Simulation summary

According to HSE06, Cl substituting for S in LiYbS2 [R-3m] (1 in 14) has a density of states within about 0.4 eV of the Fermi level of 0.551 states/eV per atom.
According to HSE06, Sn5Ge4Si [Cm] has a density of states within about 0.4 eV of the Fermi level of 0.019 states/eV per atom.
According to PBEsol, Ca5NbN4F2 [Amm2] has a density of states within about 0.4 eV of the Fermi level of 0.204 states/eV per atom.
According to r²SCAN, Au on the Pd site (site 3 of 3) in Pd5In6 [C2/m] (1 in 15) has a density of states within about 0.4 eV of the Fermi level of 0.308 states/eV per atom.
At the optB86b-vdW level, a neutral Sb interstitial in YScSb2 [P-3m1] (36-atom cell) shows a density of states within about 0.4 eV of the Fermi level of 0.298 states/eV per atom.
At the PBEsol level, Pd on the Au site in BaAuSn3 [I4mm] (1 in 5) shows a density of states within about 0.4 eV of the Fermi level of 0.307 states/eV per atom.
According to r²SCAN, BiSbAs2 [R3m] has a density of states within about 0.4 eV of the Fermi level of 0.160 states/eV per atom.
At the HSEsol level, a neutral C-on-N antisite defect (site 3 of 3) in Hf4Zr2CN5 [C2/m] (36-atom cell) shows a density of states within about 0.4 eV of the Fermi level of 0.229 states/eV per atom.
According to optPBE-vdW, Sb on the Se site (next to 1 Mo and 2 Ti) in a sheet of Ti2ZrMoSe8 (1 in 16) has a density of states within about 0.4 eV of the Fermi level of 0.411 states/eV per atom, a spin polarisation near the Fermi level of 9.35 %, a net spin moment of the cell of 2.593 μB and a largest spin moment on one atom of 1.474 μB.
At the PBEsol level, Zr3O2 [R-3c] shows a density of states within about 0.4 eV of the Fermi level of 0.315 states/eV per atom.
At the GAM level, a neutral Ni-on-Pt antisite defect in PtNi3 [Cmmm] (32-atom cell) shows a density of states within about 0.4 eV of the Fermi level of 1.454 states/eV per atom, a spin polarisation near the Fermi level of -76.92 %, a net spin moment of the cell of 20.82 μB and a largest spin moment on one atom of 0.789 μB.
At the HSE06 level, a neutral Sc vacancy (11-fold site) in Sc6PdSi2 [P31m] (27-atom cell) shows a density of states within about 0.4 eV of the Fermi level of 0.708 states/eV per atom.
At the r2SCAN+rVV10 level, Sb on the vanadium site (next to 1 S and 5 Se) in ordered MoVS2.5Se1.5 [Pm] (1 in 4) shows a density of states within about 0.4 eV of the Fermi level of 0.397 states/eV per atom, a spin polarisation near the Fermi level of -2.60 % and a largest spin moment on one atom of 0.968 μB.
According to r2SCAN+rVV10, a neutral missing Zr atom (12-fold site) in Zr3Ni2Si4 [C2/m] (27-atom cell) has a density of states within about 0.4 eV of the Fermi level of 0.462 states/eV per atom.
At the TM level, Cd on the Ag site in Ti2Pd3Ag [P4mm] (1 in 4) shows a density of states within about 0.4 eV of the Fermi level of 0.547 states/eV per atom.
At the HSE06 level, Sr2IrGe [R3m] shows a density of states within about 0.4 eV of the Fermi level of 0.651 states/eV per atom.
At the r²SCAN level, Ru2B3 [P63/mmc] shows a density of states within about 0.4 eV of the Fermi level of 0.201 states/eV per atom.
According to PBEsol, Au on the Pd site (10-fold site) in Ti3Co2Pd2As4 [Pm] (1 in 6) has a density of states within about 0.4 eV of the Fermi level of 0.644 states/eV per atom.
At the PBEsol level, a neutral missing Se atom (next to 1 Ti and 2 Zr) in a sheet of ZrTi2Se6 (27-atom cell) shows a density of states within about 0.4 eV of the Fermi level of 0.480 states/eV per atom.
According to TM, N on the C site (next to 2 Nb and 2 Si) in NbSi2C3 [Cm] (1 in 15) has a density of states within about 0.4 eV of the Fermi level of 0.342 states/eV per atom.
According to r²SCAN, Al on the Co site in La3CoBi [R-3m] (1 in 7) has a density of states within about 0.4 eV of the Fermi level of 0.836 states/eV per atom.
At the HSE06 level, TiTaB3 [Cmcm] shows a density of states within about 0.4 eV of the Fermi level of 0.144 states/eV per atom.
According to HSE06, Nb9Ni2Pt16 [Immm] (close pair) has a density of states within about 0.4 eV of the Fermi level of 0.453 states/eV per atom.
At the HSE06 level, La substituting for Y in Mg3Y3Ir2Zn [P31m] (1 in 9) shows a density of states within about 0.4 eV of the Fermi level of 0.532 states/eV per atom.
According to PBEsol, a neutral missing Y atom (next to 2 Al and 2 Se) in Y4AlSe2 [P21/m] (28-atom cell) (remark: doubtful: it relaxed to a cell whose proportions differ from the given one's by over 8%) has a density of states within about 0.4 eV of the Fermi level of 0.702 states/eV per atom.
According to MGGAC, a neutral missing Ba atom in BaPd4B [Pnma] (24-atom cell) has a density of states within about 0.4 eV of the Fermi level of 0.290 states/eV per atom.
According to HSE06, ordered Zr0.5Ti0.5NbN2 [P3m1] has a density of states within about 0.4 eV of the Fermi level of 0.222 states/eV per atom.
At the PBEsol level, Pb substituting for Hf in Hf2Zr5NbN8 [P2/m] (1 in 4) shows a density of states within about 0.4 eV of the Fermi level of 0.323 states/eV per atom.
At the r2SCAN+D3(BJ)-ATM level, Zr3TaSe8 [C2/m] shows a density of states within about 0.4 eV of the Fermi level of 0.308 states/eV per atom.
At the r²SCAN level, Ge on the Si site in Fe6AlSi [P4/mmm] (1 in 4) shows a density of states within about 0.4 eV of the Fermi level of 0.452 states/eV per atom, a spin polarisation near the Fermi level of -13.25 %, a net spin moment of the cell of 58.08 μB and a largest spin moment on one atom of 2.625 μB.
According to HSE06, Cl on the Se site in parkerite-type Rh3Bi2Se2 (1 in 8) has a density of states within about 0.4 eV of the Fermi level of 0.270 states/eV per atom.
At the optPBE-vdW level, Ti3Ni13 [P-6m2] shows a density of states within about 0.4 eV of the Fermi level of 1.105 states/eV per atom, a spin polarisation near the Fermi level of -13.80 % and a largest spin moment on one atom of 0.393 μB.